Simulation summary

## wurtzite carborundum, started as wurtzite
MEAM (force field) results
ΔE relative to P3m1: 3.31 meV per atom